First-principles data

Within r2SCAN meta-GGA, Mg2Rh5Si2Sn (P4/mbm, No. 127) is found to have a bare conduction-electron plasma energy Ep of 3.40 eV, a minimum unscreened ħω_p over polarizations of 2.17 eV, a lowest plasmon energy ħω_pl of 13.35 eV, a plasmonic quality factor −ε1/ε2 at 633 nm of 0.13, an αs (opaque sample) of 43 % and a visible light transmittance of a 10 nm film of 30 %.

Ba3Pb5 (Cmcm) was studied in r2SCAN meta-GGA, where its Re εr at 633 nm wavelength equals 2.1 and its imaginary permittivity ε″ at 633 nm equals 23.

Ag6HfSc (Pmm2, No. 25) was studied in r2SCAN meta-GGA, where its nearest-neighbour spacing d(Ag–Ag) equals 2.87 Å, its closest Hf–Ag contact distance equals 2.89 Å and its closest Sc–Ag contact distance equals 2.89 Å.

Br6SrTh (C2/m, No. 12) was studied in r2SCAN with spin–orbit coupling, where its spin splitting of the valence band equals 0.00 meV, its α (VB spin splitting) equals 0.00 eV Å, its conduction-electron spin splitting equals 0.00 meV and its conduction-band spin-splitting coefficient α equals 0.00 eV Å.

Ti3NbC2As2 (P3m1) was studied in r2SCAN meta-GGA, where its g(EF) equals 0.55 per eV per atom.

Within r2SCAN meta-GGA, Ta5W4 (I4/mmm, No. 139) is found to have a reflectivity at 450 nm of 50 %, a reflectivity at 550 nm of 52 %, a reflectivity at 633 nm of 54 % and a reflectivity at 650 nm of 54 %.

K3Y3SnS8 (R-3m) was studied in r2SCAN+rVV10, where its effective mass of electrons equals 0.38 m_e.

Within r2SCAN meta-GGA, La4Zn2Ga (R-3m) is found to have an electric field gradient Vzz at Zn of -0.04 ×10²¹ V/m², a Zn-site field-gradient asymmetry parameter of 0.00, a Zn quadrupolar coupling constant CQ (absolute value) of 0.126 MHz, a position of the highest-frequency peak in the zinc NQR spectrum of 0.038 MHz, an electric field gradient Vzz at Ga of -1.94 ×10²¹ V/m² and a Ga-site field-gradient asymmetry parameter of 0.00.

Within r2SCAN meta-GGA, Ga3Rh2Sr2 (C2/m, No. 12) is found to have an absorptive part of the interband relative permittivity at 3 eV of 12 and an absorptive part of the interband relative permittivity at 5 eV of 5.0.

Within r2SCAN meta-GGA, CaRhIrSn2 (P4/nmm) is found to have a calculated E_gap with SO coupling of 0.00 eV.

Within r2SCAN+rVV10, As2Fr2S6Sn (P-3m1, No. 164) is found to have a basal-plane hole effective mass of 0.62 m_e and a c-axis hole mass mh,c of 28 m_e.

Within HSE06 hybrid DFT, quartz-type BO4P (P3_121, No. 152) is found to have a calculated minimum direct energy gap of 9.49 eV and a calculated E_gap with SO coupling of 9.35 eV.

Within r2SCAN meta-GGA, Ag4Au4Sb (I4/mmm, No. 139) is found to have a modulus of rigidity of 20.0 GPa, a Young's modulus of elasticity of 56.6 GPa, a Poisson ratio (ν) of 0.42, a mass density of 13.6 g/cm³, a bulk modulus of 113 GPa and an elastic anisotropy index Aᵁ of 1.7.

Within r2SCAN meta-GGA, Na5O6Os (C2/m, No. 12) is found to have an average QTAIM atomic volume of Na of 7.9 Å3, an average QTAIM atomic volume of Os of 9.6 Å3 and an average QTAIM atomic volume of O of 15.4 Å3.

CoMnRhZn (F-43m, No. 216) was studied in r2SCAN meta-GGA, where its g(EF) equals 0.37 per eV per atom.

ZrCo4Si2 (P42/mnm) was studied in r2SCAN meta-GGA, where its bare conduction-electron plasma energy Ep equals 3.29 eV, its lowest plasmon energy ħω_pl equals 18.98 eV, its plasmonic quality factor −ε1/ε2 at 633 nm equals 0.11, its αs (opaque sample) equals 40 %, its visible light transmittance of a 10 nm film equals 20 % and its hyperbolic window width equals 0.00 eV.